DFT results

NiSi$_{2}$ in Fm$\bar{3}$m, off-center H on the Si site / r2SCAN (remark: not checked against measurements; the real crystal may never be dilute in its defects) / formation energy relative to that of H's most stable site (extreme Ni-rich limit, where a native defect costs no energy) 0.00 eV / formation energy relative to that of H's most stable site (extreme Si-rich limit, where a native defect costs no energy) 0.44 eV / formation energy relative to that of H's most stable site (chemical potentials midway between their two extremes) 0.00 eV